| formula | symmetry | case | functional | remark | formation energy [eV per atom] | experiment |
|---|---|---|---|---|---|---|
| Sn3GeSi | R3m | - | PBE | - | 0.09 | - |
| ZrWMo2N4 | P-3m1 | - | PBE | - | -0.57 | - |
| Ac2ZnHg | Fm-3m | - | PET-OMat-S (machine-learned potential) | - | -0.35 | - |
| C14 ScMn2 | - | - | PBE | doubtful: it includes the strain energy of another functional's geometry | -0.09 | - |
| cesium lithium tungstate | F-43m | - | PBE | - | -2.29 | - |
| HfZrBi2Br2 | - | 2D sheet | vdW-DF-cx | doubtful: it includes the strain energy of another functional's geometry | -0.62 | - |
| BeGeN2 | P-6m2 | - | PBE+D3(BJ) | doubtful | 0.34 | - |
| SbInSeTe2 | R3m | - | PBE+D3(BJ) | - | -0.25 | - |
| Mg2CdZnS4 | P4/mmm | - | RPBE | doubtful: it includes the strain energy of another functional's geometry | -0.84 | - |
| InGaN2 | Ima2 | - | vdW-DF-C09 | doubtful: it includes the strain energy of another functional's geometry | -0.42 | - |
| SnHf3Se8 | P-4 | - | PBEsol | - | -0.75 | - |
| scandium monogermanide | Cmcm | - | PBE | - | -0.83 | - |
| AlTaO4 | I41/amd | - | MACE-MPA-0 (machine-learned potential) | - | -3.00 | - |
| InGaPSb | P3m1 | - | PBE | - | -0.19 | - |
| BaSn3O4 | Cm | - | LDA | doubtful: it includes the strain energy of another functional's geometry | -1.71 | - |
| cobalt monosilicide | Fm-3m | - | PBE | - | 0.09 | CoSi (FeSi type, P213): formation enthalpy -24 kcal/mol |